First-principles data

| formula | system | theory | remark | result |
|---|---|---|---|---|
| surface reaction CHNH$_{2}$* → CHNH* + H* over θ-CuAl$_{2}$(101) (Al/Cu termination) | - | RPBE//rev-vdW-DF2 | - | E$_{a}$ from the adsorbed reactant 1.09 eV |
| elementary step HCOOH* → HCOO* + H* on the Ir(111) surface precovered by 2.5 Me-amd nm⁻² | 1.61 nm² cell, Me-amd: N,N'-dimethylacetamidinate | r2SCAN+rVV10//rev-vdW-DF2 | the same calculation in rev-vdW-DF2 missed its lab check on clean surfaces' barriers; the barrier may be too high, as the path starts above the reactants' lowest state | E$_{a}$ from the adsorbed reactant 0.28 eV; reverse activation energy relative to the separately adsorbed products 1.06 eV |
| the reaction Ru(acac)3* → Ru(CH3C(O)CHC(CH2)O)(acac)2* + H* on Ru(0001) precovered with 5.7 NH per nm² | 1.59 nm² cell, acac: acetylacetonate | RPBE//rev-vdW-DF2 | the reactant is unbound in this method, so this means little | E$_{a}$ from the adsorbed reactant 0.23 eV |
| the reaction HCOOH* → CHOH* + O* on Rh(111) precovered with 9.9 F per nm² | 1.01 nm² cell | RPBE//rev-vdW-DF2 | the barrier may be too high, as the path starts above the reactants' lowest state; only an estimate, as no saddle converged | E$_{a}$ from the adsorbed reactant 3.07 eV; reverse activation energy relative to the separately adsorbed products 1.80 eV; E$_{TS}$ − E(gas-phase reactant) 2.50 eV |
| adsorbed SiH$_{2}$Cl$_{2}$ → adsorbed SiHCl$_{2}$ + adsorbed H on Ni/Si-terminated NiSi(111) bearing 0.6 iPr-dad ligands per nm² | 1.54 nm² cell, iPr-dad: 1,4-diisopropyl-1,4-diazabutadiene | RPBE//rev-vdW-DF2 | the reactant is unbound in this method, so this means little | E$_{a}$ from the adsorbed reactant 0.49 eV |
| AlHI(ads) → AlH(ads) + I(ads) on Al/Cu-terminated η2-CuAl(001) in the b < c < a axis setting | - | r2SCAN+rVV10//rev-vdW-DF2 | the same calculation in rev-vdW-DF2 missed its lab check | E$_{a}$ from the adsorbed reactant 0.39 eV |
| the reaction NH* → H* + N* on Al-terminated NiAl(100) | - | r2SCAN+rVV10//rev-vdW-DF2 | the same calculation in rev-vdW-DF2 missed its lab check | E$_{a}$ from the adsorbed reactant 1.67 eV |
| the reaction AlH2I* → AlHI* + H* on Al-terminated D023-ZrAl3(110) | - | r2SCAN+rVV10//rev-vdW-DF2 | the same calculation in rev-vdW-DF2 missed its lab check | E$_{a}$ from the adsorbed reactant 0.42 eV; E$_{TS}$ − E(gas-phase reactant) -2.13 eV |